Simulation summary

Within HSE06 on r2SCAN+rVV10 geometries, an α-PbO2-type TiO2 supercell of 8 formula units with 2 Ti replaced by Al and another 1 by Mo (energetically preferred among sampled configurations, mechanically free, C2 structure) (remark: not checked against measurements; the α-PbO2-type cell's phonons weren't tested) is found to have a calculated energy band gap of 3.48 eV.
t-HfO2:Y (P42/nmc) with 12.5% Y on the cation sublattice and 3.12% charge-compensating V_O on the O sublattice (stress-free, Hf28Y4O62 SQS supercell, one configuration) was studied in HSE06 hybrid DFT (remark: not checked against measurements; the tetragonal cell is distorted, and is tetragonal only on average), where its pseudocubic lattice parameter, shortest axis equals 5.112 Å, its intermediate edge length of the pseudocubic cell equals 5.114 Å and its length of the longest pseudocubic cell edge equals 5.140 Å.